First-principles data

NaTi2(AsO4)3 (R-3) by r²SCAN => magnetic moment 0.00 μ_B/atom
Lu3SiC (Cmcm, orthorhombic), interstitial He atom (He_{i}) by r²SCAN => M_tot(host cell + one He atom) − M_tot(host cell) -0.50 μ_B
CuPaSi (10-12) (P63/mmc, hexagonal) by r²SCAN => γ_surf 1.71 J/m2
Ta2HfC2 (Immm, orthorhombic) by r²SCAN => enthalpy of formation -0.77 eV/atom
LiZnAlAs2 (P-4m2) by r²SCAN => enthalpy of formation -0.57 eV/atom
alpha′-V2NaO5 by r²SCAN => G-modulus 39 GPa, E-modulus 96 GPa
ZrPtSi (Pnma) by r²SCAN => enthalpy of formation -1.24 eV/atom
UPt7Ag2 (C2/m) by r²SCAN => maximum on-site magnetic moment 1.04 μ_B, magnetisation μ_0M 0.00 T, abs(P(E_F)) 0.00 %, magnetic energy difference ΔE = E_other − E_FM (lowest-energy other order) -6 meV per magnetic atom
CoNiBe2 (Fm-3m), (110) surface, no spin by r²SCAN => vacuum work function 5.03 eV
VMgO2 (100) (I41/amd, tetragonal), on: cation, u: V 3 by r2SCAN+U with 3 eV on V => ΔE_ads(CO) at a metal/metalloid cation site -0.86 eV, ΔE_ads(H2O) at a metal/metalloid cation site -0.64 eV, CO adsorption energy minus H2O adsorption energy on a metal/metalloid cation -0.22 eV
PbTi2O (Cmcm, orthorhombic) by r²SCAN => V/N 17.1 Å3/atom
Hg3MgTe4 (P-43m, cubic) by r2SCAN+rVV10 => density 6.86 g/cc, energy above the lowest-energy combination of other phases 13 meV per atom, cohesive energy E_c 2.12 eV/atom
TiGe2O6 (P42/mnm, tetragonal) by DD-r2SCANH with spin-orbit coupling => computed E_g 3.89 eV
RhLu7Ge4O20 (P1, triclinic) by r²SCAN => enthalpy of formation -2.87 eV/atom
In2La5K2Te6 (R-3m, rhombohedral) by r2SCAN+rVV10 => V/N 36.0 Å3/atom
CuYSe2 (P3m1, trigonal) by HSE06 => computed E_g^dir 2.50 eV
Pd3K2Ge3 (P4/nmm, tetragonal) by r2SCAN+rVV10 => magnetic moment 0.00 μ_B/atom
W2TiB4 (110) (Immm, orthorhombic) by r²SCAN => vacuum work function 4.51 eV
Ba2B2O5 (P-1, triclinic) by r²SCAN => bulk modulus 51 GPa
Os2Ca (P63/mmc, hexagonal) by r²SCAN => V/N 17.6 Å3/atom
SrLaAlTiO6 (R3) by a fit to the RPA's screening (on r2SCAN's bands) => inverse screening length 1.48 Å⁻¹
Hf6C5Sb2 (R-3m, rhombohedral) by r2SCAN+rVV10 => magnetic moment 0.00 μ_B/atom
LaSi2 (P6/mmm, hexagonal) by r²SCAN => mean energy for a set of vacant lattice sites 0.70 eV
Nb3Hf5Sc2C10 (201) (C2/m, monoclinic) by r²SCAN => γ_surf 2.21 J/m2
AcCl3 (21-30) (P63/m, hexagonal) by r2SCAN+rVV10 => γ_surf 0.34 J/m2
TcMo2Ge3Si3 (Cmme, orthorhombic), interstitial H atom (H_{i}) by r²SCAN => binding energy of a single interstitial H atom -1.33 eV, effective volume of one added hydrogen atom 6.8 Å³, M_tot(host cell + one H atom) − M_tot(host cell) 0.00 μ_B
Ag24CAs7HS31 (Cm, monoclinic) by r2SCANh => computed E_g 1.41 eV
MnBi10Te7 (C2/m, monoclinic) by HSE06 => computed E_g 0.00 eV
V4In3CuO16 (P2/m, monoclinic) by r2SCAN+U => G-modulus 48 GPa, E-modulus 121 GPa
InAu3Pt4 (P4/mmm, tetragonal) by r²SCAN => magnetic moment 0.00 μ_B/atom
Ac2KTe3 (0001) (P63/mmc, hexagonal) by r2SCAN+rVV10 => γ_surf 0.43 J/m2
AlScTeO6 (P42nm, tetragonal) by r2SCAN+rVV10 => DOS effective mass of electrons m_de 0.61 m_e, density of states effective mass of holes m_dh 1.74 m_e, minimum energy separation to the next conduction band for states near the CBM 0.09 eV, electron effective mass in the lightest direction 0.65 m_e, heaviest principal electron mass 0.68 m_e, absolute CBM offset between spin channels 0.00 eV